According to SCAN0, C4Br6 [C2/m] has a calculated bandgap energy of 5.39 eV.
According to DFT-HSE06, NbRu5CoAl5 [I-4m2] has an average DOS within approximately ±0.4 eV of the Fermi level of 0.326 states/eV per atom.
At the DFT-r2SCAN level, orthorhombic BAlN2 [Pca21, #29] (biaxial ε∥ = -3%, (001) plane) shows a unit cell dimension a of 4.665 Å, a b lattice parameter of 5.702 Å, a c lattice constant of 4.547 Å, a density of 3.613 g/cc, an average nearest-neighbor distance ⟨dNN⟩ of 1.626 Å and a minimum first-shell distance around B of 1.552 Å.
At the DFT-PBEsol level, cubic TaW2Pt intermetallic [Fm-3m, #225] (remark: without LO-TO splitting) shows a highest Γ-point phonon frequency of 180 cm^-1.